We ran PBEsol on rhombohedral NbLiO3 in R3c (started as Cc) and found that its relative energy E_rel (reference: R-3 structure) is -25.72 meV/atom.
When ScYO3 in R-3c is calculated with r2SCAN, the relative energy E_rel (reference: R-3 structure) is 55.64 meV/atom.
When cubic double perovskite TaBiBa2O6 is calculated with PBE, the relative energy E_rel (reference: R-3 structure) is 15.86 meV/atom.
When LaBa2SbO6 in C2/m is calculated with TPSS (remark: doubtful: it includes the strain energy of another functional's geometry), the relative energy E_rel (reference: R-3 structure) is -0.03 meV/atom.